Simulation summary

Compound  Symmetry  Case  Method  Result
SbNO  Cc  -  GGA-PBEsol  directionally averaged hole effective mass (harmonic mean) 2.485 m_e; polycrystalline shear modulus in the Voigt-Reuss-Hill approximation 9.24 GPa; modulus of elasticity (Hill average) 23.91 GPa; Poisson's ratio (Voigt–Reuss–Hill average) 0.293; longitudinal wave velocity of the polycrystalline aggregate 2.750 km s⁻¹; vt (polycrystal) 1.487 km s⁻¹
MgZn₂Cd₂HgTe₆  Cm  -  Hartree-Fock  calculated VBM–CBM gap 7.17 eV
YLu₂Sc₃Pd₆  Immm  -  optB88-vdW  average DOS within approximately ±0.4 eV of the Fermi level 0.681 states/eV per atom
LiCrBr4  P2/m  sheet, 1 layer  r²SCAN+rVV10  magnetic moment per atom 0.50 μB per atom